compound	case	theory	remark	result
ZrSSe (Se-Zr-S from the bottom) on SnS₂ bilayer in AbC BcA stacking	sites lettered from the bottom, anions in capitals, strained to a common lattice	rev-vdW-DF2 with spin-orbit coupling	not checked against measurements	calculated band gap 0.36 eV
polar orthorhombic (Pca21) ZrO2 with Pr on 6.25% of the cation sites and compensating vacancies on 1.56% of the O sites	stress-free, one quasi-random Zr30Pr2O63 cell, uniform polarization reversal through the tetragonal structure	HSE06 on r²SCAN+rVV10 geometries	4f levels left out	calculated band gap (at the transition state) 4.95 eV
wurtzite AlN with Zn on 16.7% of the cation sites and Si on 16.7% of the cation sites	(0001) film at +2% biaxial strain, one quasi-random Al32Zn8Si8N48 cell, uniform polarization reversal through the layered hexagonal structure	HSE06 on r²SCAN+rVV10 geometries	-	calculated band gap (at the transition state) 3.77 eV
layered hexagonal (held flat) ZnO with La on 12.5% of the cation sites and compensating vacancies on 6.25% of the cation sites	stress-free, one quasi-random Zn39La6O48 cell	DFT (PBEsol)	the same calculation in HSE06 missed its lab check	calculated band gap (counting any defect levels) 1.12 eV